Calculated properties

Formula	Symmetry	Case	Method	Remark	Result	experiment
Ti7As2S2	Imm2	Cl atom occupying a S lattice site (ClS), 1 in every 6 substituted	r2SCAN	-	density of states within about 0.4 eV of the Fermi level 0.610 states/eV per atom	-
NiMo3	Pm-3n	-	PET-OMat-S (machine-learned potential)	-	formation energy 0.03 eV per atom	-
ordered Y3Ag2Al0.5Ga0.5	C2/m	-	PBEsol	-	formation energy -0.41 eV per atom	-
ScCaSe2(110) surface	P4/mmm	11.2 Å thin film	r2SCAN	-	work function 2.47 eV	-
ordered Hf0.5Zr0.25Ti0.25N(010) surface	C2/m	4.7 Å thin film	r2SCAN	-	mean distance to the nearest neighbour 2.156 Å; distance between the film's outermost nuclei 3.041 Å; shortest distance between two atoms 2.123 Å	-
Sn3TiS6Se2	P-3m1	-	GW (G0W0 from PBEsol)	-	calculated widest gap near the Fermi level 1.326 eV; calculated gap between filled and empty levels 1.326 eV	-
Bi2PtSe	R-3m	neutral vacant Se site (VSe), 28-atom cell, μ_i = μ_i(pure element)	HSE06	doubtful: it includes the strain energy of another functional's geometry	formation energy 0.64 eV	-
ordered In0.625Al0.375As	Pm	neutral vacant In site (VIn) (site 2 of 5), 32-atom host supercell	r2SCAN	-	mean outward shift of the defect site's first shell of neighbours -0.183 Å; largest shift of a host atom 0.405 Å	-
NbZr4C4	-	film with its surfaces parallel to the (001) planes, approximately 9 Å thick, indexed in the unit cell of the ordered structure	optB88-vdW	-	density of states within about 0.2 eV of the Fermi level 0.421 states/eV per atom	-
Sr2ZnGa2	C2/m	-	r2SCAN	-	density of states within about 0.2 eV of the Fermi level 0.581 states/eV per atom; shear modulus (Hill average) 22.96 GPa; Young's modulus (Hill average) 57.22 GPa; Poisson's ratio (Hill average) 0.246; longitudinal speed of sound in a polycrystal 3.766 km/s; transverse speed of sound in a polycrystal 2.186 km/s	-
Ni4Fe(100) surface	C2/m	3.6 Å thin film	PBEsol	-	work function 5.01 eV	Ni4Fe (Fm-3m): work function = 5 eV
SnCdPAs	I212121	Ge atom occupying an As lattice site (GeAs), 1 in every 10 substituted	optB88-vdW	-	substitution energy 1.00 eV	-